When the band of the O-H stretch of OH bonded to Hf and Si (one mode per cell) at the reacting site before the step Hf-O-H* + AlMe3 → Hf-O-AlMe2* + CH4 (earlier: HfCl4 binds at O-H and loses Cl as HCl, then H2O replaces the grafted group's Cl with OH, releasing HCl (three times)) on hydroxylated (101) face of α-cristobalite SiO2 with 4.9 OH nm⁻² present as single silanols (1.6 nm² cell) is calculated with r2SCAN+rVV10 (remark: not checked against measurements), the IIR per cell (E ⊥ surface) is 15 km/mol.